First-principles data

Compound  Space group  Case  expt.  Functional  Remark  Result
V2Ru3Ge2  R3m  (11-20) surface, 6.2 Å film  -  DFT-HSE06  -  electron work function 4.52 eV
Au$_{5}$Zn$_{2}$Al$_{2}$ intermetallic  C2/m  -  -  PET-OMat-S (machine-learned potential)  -  V/N 17.3 A^3/atom
monoclinic Lu2O3  C2/m  P substituting for O (site 2 of 5), 1 in 18  -  DFT-PBEsol  -  net magnetic moment of the simulation cell (spin only) 1 μB; highest spin moment of any atom 0.325 μB
TaNbMo4P6  P-6m2  neutral Mo-on-Ta antisite, 48-atom cell  -  DFT-HSE06  -  density of states N(E) averaged over approximately E$_{F}$ ± 0.4 eV 0.360 states/eV per atom
molybdenum diarsenide  C2/m  -  band gap = 0 eV (a metal, no gap)  OFR2  -  theoretical energy band gap 0.00 eV
HfSeTe$_{3}$Zr  Cm  I replacing Te (site 2 of 3), 1 in 18  -  HSE06+D3(BJ)  doubtful: it includes the strain energy of another functional's geometry  energy of substitution -0.41 eV
Pt2AgCuAl4  Pmm2  -  -  DFT-PBEsol  -  density of states N(E) averaged over approximately E$_{F}$ ± 0.4 eV 0.291 states/eV per atom
CdCl$_{6}$RbSb  P312  -  -  DFT-PBEsol  -  formation energy from the elements -1.25 eV atom⁻¹
AsCuGeSe (11$\bar{2}$0)  R3m  5.9 Å film  -  PET-OMat-S (machine-learned potential)  -  surface formation energy 0.46 J m-2
rubidium niobium chloride Rb$_{2}$NbCl$_{6}$  Fm$\bar{3}$m  S replacing Cl, 1 in 24  -  DFT-PBEsol  -  density of states N(E) averaged over approximately E$_{F}$ ± 0.4 eV 0.666 states/eV per atom
bcc gold (311)  -  12.2 Å film  bulk Au (Fm-3m): band gap = 0 eV (a metal, no gap)  DFT-r2SCAN  -  theoretical energy band gap 0.00 eV
HfCuZn  P31m  Cd substituting for Cu (next to 6 Hf and 3 Zn), 1 in 9  -  BEEF-vdW  -  density of states N(E) averaged over approximately E$_{F}$ ± 0.4 eV 0.630 states/eV per atom